DFT results

CH3NCCH2 adsorbed on Ru(10-11) by detailed balance with unit sticking on r2SCAN+rVV10//rev-vdW-DF2 (remark: the same calculation in rev-vdW-DF2 missed its lab check on binding energies) -> log10 k_des(200 °C) in s⁻¹ -21.1, log10 k_des(300 °C) in s⁻¹ -14.1, log10 k_des(400 °C) in s⁻¹ -9.3
bare NiSi(010), in the setting Pnma, whose b is the shortest axis, surface Ni atom (bonded to H and 4 Si, and to Si of the adsorbate; 0.1 Å above the adsorbate-free surface's top heavy atom) beside reacted trisilylamine (split into H7NSi3 (on Ni and Si), H (on Si) and H (on Ni)), coverage 0.89 per nm² by r2SCAN ΔSCF on r2SCAN+rVV10 geometries (remark: its lab check passed, but had no case like this; the thin slab distorts; the surface is metastable, as it has a lower form; its calibration, in a metal, may not carry over; other products may be lower) -> Ni 2p3/2 binding energy (referenced to the Fermi level, calibrated to one measured line) 853.24 eV
amorphous SiO2 with 4.1 OH per nm², reaction [C4H9O3P]H* + RuO4 → [C4H9O3P]ORuO2(OH)* at a full inhibitor layer of butylphosphonic acid (bound by BuPO3H2 + OH* → PC4H10O3* + H2O; 3.4 per nm²), less one molecule per cell,, 1.45 nm² cell by r2SCAN+rVV10 (remark: not checked against measurements; one patch of a glass that a learned potential made; the slab has a lower form) -> E_TS relative to the separated reactants 0.55 eV, E_TS − E_IS, with the adsorbed state as initial state (IS) 1.20 eV, reaction energy with the products still adsorbed, referenced to the separated reactants -1.31 eV
amorphous mixed oxide of indium, gallium and zinc in the atomic proportions 2:3:1, In atom (bonded to 6 O; 3.03 Å from the defect) at interstitial H (charge -1; as H on metal; nearest metals In at 1.8 Å, In at 2.1 Å, Ga at 2.9 Å, In at 3.0 Å and Ga at 3.4 Å) by HSE06 on r2SCAN geometries (remark: such values missed their lab check, which had only other elements; a learned potential made the glass; usually not the lowest form at this charge) -> quadrupole coupling constant C_Q of ¹¹⁵In -158 MHz